Ba2NdCu2NbO8 (P4/mmm), Sr substituting for Ba, 1 in 4 by SevenNet-0 (machine-learned potential) => substitutional energy 0.1 eV
NbMo7 (P4/mmm), W substitutional on Mo (site 1 of 4), 1 out of 28 by PET-OMat-S (machine-learned potential) => substitutional energy 0.0 eV
Ta2SnO6 (C2/c), Fe substitutional on Sn, 1 out of 4 by r²SCAN => substitutional energy 0.9 eV
CaCo2Si2N (I4/mmm), P substitutional on N, 1 out of 5 by LDA (remark: doubtful: it includes the strain energy of another functional's geometry) => substitutional energy 3.0 eV
CdSn7O8 (P4mm), Au substitutional on Sn (site 1 of 7), 1 out of 14 by r2SCAN+D3(BJ) (remark: doubtful: the cells may differ in a second way, such as a distortion that only some of them made, so their differences needn't come from the stated change) => substitutional energy 1.4 eV
Na3TeH (P6_3/mmc), I substitutional on Te, 1 out of 6 by GGA-PBEsol => substitutional energy 0.7 eV
USbBi (P4/nmm), Ag substitutional on Bi, 1 out of 8 by GGA-PBEsol => substitutional energy 0.5 eV
Sr2ZnGa3Al4 (P-4m2), Cd substitutional on Ga (4-fold site), 1 out of 12 by r²SCAN => substitutional energy 0.5 eV
Ti5NbC3N3 (P3m1), O substitutional on N (site 3 of 3), 1 out of 12 by GGA-PBEsol => substitutional energy -1.8 eV
Ag2CuSbS4 (I-42m), I substitutional on S, 1 out of 16 by LDA (remark: doubtful: it includes the strain energy of another functional's geometry) => substitutional energy -0.1 eV
nickel (Fm-3m), substitutional Re, 1 out of 27 by optB88-vdW (remark: doubtful: it includes the strain energy of another functional's geometry) => substitutional energy 0.1 eV
Ag4HgGe2S7 (Cc), Si substitutional on Ge (site 1 of 2), 1 out of 4 by LDA => substitutional energy -0.9 eV
YSc2Pd4Zn (R-3m), La substitutional on Y, 1 out of 4 by r²SCAN => substitutional energy 0.4 eV
Cs3KS2 (P-4m2), Se substitutional on S, 1 out of 8 by HSE06 => substitutional energy -0.2 eV
Sc4AsSbBi2 (P2/m), Sn substitutional on Sb, 1 out of 4 by GGA-PBEsol => substitutional energy 1.0 eV
ScAgSn (P6_3mc), Sb substitutional on Sn, 1 out of 12 by HSE06 => substitutional energy 0.0 eV
Sn2S3Te, Bi substitutional on Sn (next to 4 S and 2 Te) in a sheet, 1 out of 12 by N12 (remark: doubtful: it includes the strain energy of another functional's geometry) => substitutional energy 1.0 eV
Cu2NiAsS4 (I-42m), Ag substitutional on Cu, 1 out of 8 by SevenNet-l3i5 (machine-learned potential) => substitutional energy 0.5 eV
Rh7Ga (Fm-3m), Sn substitutional on Ga, 1 out of 4 by optB86b-vdW => substitutional energy 0.2 eV
Cd2Zn2S3Te (R3m), Se substitutional on Te, 1 out of 4 by GGA-PBEsol => substitutional energy -0.8 eV
K2NaIrCl6 (I4/m), I substitutional on Cl (2-fold site), 1 out of 18 by HSE06 (remark: doubtful: it includes the strain energy of another functional's geometry) => substitutional energy 0.9 eV
Sc2S3 (Fddd), La substituting for Sc (site 2 of 2), 1 in 16 by GGA-PBEsol => substitutional energy 0.3 eV
potassium iodate (R3c), Cd substitutional on K, 1 out of 6 by r²SCAN => substitutional energy 3.7 eV
pyrite-type platinum pernitride, Ta substitutional on Pt, 1 out of 8 by r²SCAN => substitutional energy -0.5 eV